{"formula": "CaMgPd2", "sg": "P4/mmm", "xc": "r2SCAN", "distance between the nearest magnesium and palladium atoms [Å]": 2.76, "distance between the nearest calcium and palladium atoms [Å]": 3.03}
{"formula": "VRh5", "sg": "Cmmm", "xc": "r2SCAN", "real dielectric function ε1(633 nm)": -29, "absorptive part ε2 of the complex permittivity for 633 nm light": 48}